formula, space group, case, method, remark, electron effective mass [mₑ]
TiZrBa₂O₆, "Fm3̄m, No. 225", -, TPSS, -, 0.62
YNbO4, P21/c, -0.5% biaxial strain in the (100) plane, GGA-PBEsol, doubtful, 0.65
ZrTiPb₂O₆, "P4/mcc, No. 124", -, PBE+U, -, 0.29
ZrHf₃S₅Se₃, "Pm, No. 6", -, GLLB-SC, doubtful, 0.53
Al₂YLaO₆, "Imm2, No. 44", +3.6% [001]/[100] shear strain, GGA-PBEsol, -, 0.83
GeTiO₄, "P312, No. 149", (0001)-plane biaxial strain: -1%, AM05, -, 1.66
GaCuSSe, "Cc, No. 9", (100)-plane biaxial strain: +2.4%, AM05+U, -, 0.12
H₁₂CuSiN₂O₆, "P1̄, No. 2", -, r²SCAN, -, 3.62